Simulation summary

At the PET-OMat-S (machine-learned potential) level, neutral V_Rb in Rb2CuTaS4 (Fddd) (supercell size: 32 atoms, reference: pure elements) shows a defect formation enthalpy ΔH_f of 2.56 eV.

According to HSE06, the (110) face of NaCl-type radium oxide (22.1 Å thick film) has a calculated VBM–CBM gap of 2.07 eV.

According to HSE06, Sn_Te in stannite Cu2ZnGeTe4 (1 out of 16) (remark: doubtful: it includes the strain energy of another functional's geometry) has a substitutional energy of 1.97 eV.

According to HISS, the (11-20) face of CsScMnBr6 (P312) (10.2 Å thick film) has a VBM depth below vacuum of 7.48 eV.

According to r2SCAN+rVV10, Sn_Ga (site 1 of 2) in AgAuGa2Se4 (I-4) (1 out of 10) has a substitutional energy of 1.50 eV.

At the r2SCAN level, Li2RhGa (F-43m) shows a density of states within about 0.4 eV of the Fermi energy of 0.300 states/eV per atom.

At the PBEsol level, neutral Vac_Al in NbVAl2 (P4/mmm) (supercell size: 32 atoms, reference: pure elements) shows a defect formation enthalpy ΔH_f of 2.80 eV.

At the PBEsol level, MgAuAg3 (C2/c) shows a density of states within about 0.4 eV of the Fermi energy of 0.271 states/eV per atom.

According to BEEF-vdW, In2Ga2Al3N7 (Cm) (remark: doubtful: it includes the strain energy of another functional's geometry) has a ΔH_mix relative to In4Al3N7 (Imm2) and Ga4Al3N7 (Imm2) of 11.43 meV/atom.

At the MACE-MPA-0 (machine-learned potential) level, Cs4AcY3Te8 (C2/m) shows a transverse acoustic velocity v_T in polycrystalline form of 1.707 km/s and an elastic Debye temperature θ_D of 162.6 K.

According to HISS, the (010) surface of Y6Rh5Pd (Cmmm) (14.4 Å film) has a calculated VBM–CBM gap of 0.00 eV.

According to r2SCAN, a neutral Au vacancy (8-fold site) in Au6Cu (P4/mmm) (28-atom cell, Cu-rich) has a defect formation enthalpy ΔH_f of 1.03 eV.